HSE12 gives Sc$_4$Ni$_2$ZnGa (R$\bar{3}$m, #166) an electronic DOS in a window of about ±0.4 eV centered on the Fermi energy of 0.477 states/eV per atom.
r2SCAN gives a (001) slab of Sr$_8$Ca (I4/mmm, #139) (5.9 Å thick film) (remark: doubtful) an electronic DOS in a window of about ±0.2 eV centered on the Fermi energy of 1.239 states/eV per atom.
HSE06 predicts that a (100) slab of CdZnSSe (Pmn2$_1$, #31) (6.1 Å thick film) has a surface energy σ of 0.4 J/m2.
rVV10 predicts that VPt2S4Te2 (C2/m) (remark: without LO-TO splitting) has a highest-frequency Γ mode without LO–TO splitting of 313 cm^-1.
PBEsol gives P substituting for As in VMn2As (Fm-3m) (1 in 8) a substitution energy of -1.1 eV.
HSE06 predicts that phosphorus on the selenium site (P$_\text{Se}$) in Ag$_3$AuSe$_2$ (I4$_1$32, #214) (1 in every 8 substituted) (remark: doubtful: it includes the strain energy of another functional's geometry) has a substitution energy of 1.4 eV.
PBEsol gives the (0001) surface of Eu (P63/mmc) (12.2 Å film) a vacuum work function of 2.8 eV. As measured, Eu (A2 (bcc), Im-3m) has a work function of 2.54 eV (thermionic).
r2SCAN predicts that a neutral vacant silicon site (Va$_\text{Si}$) (next to 4 Ge, 1 Hf, 5 Si and 4 Ti) in HfTi$_3$Ge$_2$Si$_6$ (C2, #5) (simulation box of 36 atoms) has an electronic DOS in a window of about ±0.4 eV centered on the Fermi energy of 0.402 states/eV per atom.